Calculated properties

Calculations on LaRh3Si2 [Imma] with r2SCAN yield a resistivity at 300 K (a) of 13 μΩ cm, a resistivity at 300 K (b) of 22 μΩ cm and a resistivity at 300 K (c) of 30 μΩ cm.

With r2SCAN, we obtain for hexagonal ErPdAl a resistivity at 300 K (a) of 43 μΩ cm and a resistivity at 300 K (c) of 19 μΩ cm.

With PBEsol, we obtain for EuPdIn2 [Cmcm] a resistivity at 300 K (a) of 21 μΩ cm, a resistivity at 300 K (b) of 22 μΩ cm and a resistivity at 300 K (c) of 18 μΩ cm.

With PBEsol + SOC, we obtain for orthorhombic PtSi [Cmcm] a resistivity at 300 K (a) of 23 μΩ cm, a resistivity at 300 K (b) of 47 μΩ cm and a resistivity at 300 K (c) of 19 μΩ cm. As measured, PtSi (Pnma) has a resistivity of 30 μΩ cm.

With PBEsol, we obtain for rhombohedral Fe5Al2 [R-3m] a resistivity at 300 K (a) of 11 μΩ cm and a resistivity at 300 K (c) of 28 μΩ cm.

With r2SCAN, we obtain for tetragonal Ca2SnGe2 [P4/mbm] a resistivity at 300 K (a) of 35 μΩ cm and a resistivity at 300 K (c) of 53 μΩ cm.

With r2SCAN, we obtain for tetragonal Nb3Si2 [P4/mbm] a resistivity at 300 K (a) of 36 μΩ cm and a resistivity at 300 K (c) of 84 μΩ cm.

Calculations on rhombohedral Pt2Te3 [R-3m] with PBEsol + SOC yield a resistivity at 300 K (a) of 17 μΩ cm and a resistivity at 300 K (c) of 56 μΩ cm.